DFT results

formula	space group	case	functional	remark	result	measured
Zr$_3$Ru$_3$V$_2$Si	P$\bar{6}$	-	GGA-PBE	-	crystal density 7.850 g cm⁻³; nearest-neighbor distance averaged over all atoms 2.601 Å; cell parameter a 6.566 Å; lattice constant c 4.005 Å; Si–neighbour distance averaged over the 9 closest atoms 2.679 Å; V–neighbour distance averaged over the 9 closest atoms 2.697 Å	-
TiO2(B)	C2/m	(001) surface, 19.0 Å film	GGA-PBE	-	E$_{vac}$ − E$_{CBM}$ 4.40 eV	TiO2 (rutile, P42/mnm): electron affinity = 4 eV (single crystal, vacuum-reduced n-type, derived using Au work function 4.9 eV, Au Schottky barrier height)
beta-MoB2	R-3m	(11-20) surface, 7.5 Å film	GGA-PBE	-	work function Φ 4.79 eV	-
Cs$_6$Cl$_5$Br	Cmmm	selenium dopant on a chlorine site (site 2 of 3), dopant: Se, 20%	PBEsol+D3(BJ)	doubtful: the moment doesn't fit the electron count, so bands are partly filled on this k-mesh	net spin magnetisation per cell 0.667 μB; largest atomic spin magnetic moment 0.547 μB	-
C15 ZrV$_2$	-	scandium dopant on a zirconium site, 1 of 8 replaced	PET-MAD-S 1.6 (machine-learned potential)	-	energy of substitution 0.51 eV	-
Au	-	-	SevenNet-l3i5 (machine-learned potential)	-	polycrystalline P-wave velocity 2.904 km/s; polycrystalline transverse sound velocity 0.739 km/s; Debye temperature from elastic constants 95.56 K	longitudinal speed of sound = 3240 m/s (293 K, hard-drawn), transverse speed of sound = 1.2 km/s (approximate), Debye temperature = 164 K (calorimetric)
InGaN2	P3m1	neutral Ga vacancy (site 2 of 2), 32-atom cell	PBE+D3	-	net spin magnetisation per cell 3 μB; largest atomic spin magnetic moment 0.632 μB	-
Bi$_3$Se$_4$	R$\bar{3}$m	two-dimensional crystal, layer count 2	LDA	-	work function Φ 4.93 eV	-